Computed values

Crystal & Symmetry & Theory & Result \\
\hline
Ir$_{11}$Zn$_6$B$_6$ & Pmmm, no. 47 & r2SCAN meta-GGA & mean Bader basin volume (Ir) 16.5 Å³; mean Bader basin volume (Zn) 10.2 Å³; mean Bader basin volume (B) 6.1 Å³ \\
TiWMn$_2$ & P4/mmm, no. 123 & r2SCAN meta-GGA & mean Bader basin volume (Ti) 9.6 Å³; mean Bader basin volume (W) 15.7 Å³; mean Bader basin volume (Mn) 13.5 Å³ \\
NaCd$_2$MoF$_8$ & Cmmm, no. 65 & r²SCAN+U & mean Bader basin volume (Na) 8.3 Å³; mean Bader basin volume (Cd) 14.7 Å³; mean Bader basin volume (Mo) 13.0 Å³; mean Bader basin volume (F) 15.7 Å³ \\
MgNiTi2O6 & R3 & r²SCAN+U & mean Bader basin volume (Mg) 4.7 Å³; mean Bader basin volume (Ni) 8.9 Å³; mean Bader basin volume (Ti) 6.9 Å³; mean Bader basin volume (O) 12.4 Å³ \\
double perovskite LiBa2ReO6 & Fm-3m & r2SCAN meta-GGA & mean Bader basin volume (Li) 3.2 Å³; mean Bader basin volume (Ba) 21.5 Å³; mean Bader basin volume (Re) 8.4 Å³; mean Bader basin volume (O) 13.2 Å³ \\
VFe6Rh & P4/mmm & r2SCAN meta-GGA & mean Bader basin volume (V) 10.5 Å³; mean Bader basin volume (Fe) 12.0 Å³; mean Bader basin volume (Rh) 16.5 Å³ \\
Ba3InAlSi2 & Imm2 & r2SCAN meta-GGA & mean Bader basin volume (Ba) 31.5 Å³; mean Bader basin volume (In) 33.3 Å³; mean Bader basin volume (Al) 19.2 Å³; mean Bader basin volume (Si) 41.4 Å³ \\
Mg$_9$Si$_5$ & R-3c, no. 167 & r2SCAN meta-GGA & mean Bader basin volume (Mg) 6.8 Å³; mean Bader basin volume (Si) 41.6 Å³ \\
ordered BaTe$_{0.5}$S$_{0.5}$ & R-3m, no. 166 & r²SCAN+rVV10 & mean Bader basin volume (Ba) 28.8 Å³; mean Bader basin volume (Te) 52.9 Å³; mean Bader basin volume (S) 39.6 Å³ \\
CdGa2Br2Cl6 & P-3 & r²SCAN+rVV10 & mean Bader basin volume (Cd) 16.1 Å³; mean Bader basin volume (Ga) 11.7 Å³; mean Bader basin volume (Br) 38.4 Å³; mean Bader basin volume (Cl) 30.1 Å³ \\
CrNb$_2$Se$_2$S$_4$ & Pm, no. 6 & r²SCAN+rVV10 & mean Bader basin volume (Cr) 10.2 Å³; mean Bader basin volume (Nb) 12.6 Å³; mean Bader basin volume (Se) 25.3 Å³; mean Bader basin volume (S) 23.5 Å³ \\
Ag$_6$ZnAl$_5$ & C2/m, no. 12 & r2SCAN meta-GGA & mean Bader basin volume (Ag) 19.7 Å³; mean Bader basin volume (Zn) 14.3 Å³; mean Bader basin volume (Al) 12.2 Å³ \\